First-principles data

compound  symmetry  theory  lowest optical phonon at the zone centre (negative if imaginary) [cm⁻¹]
HgMoTa2  No. 225  DFT-PBEsol  116.2
Ni  P63/mmc  DFT (LDA)  108.8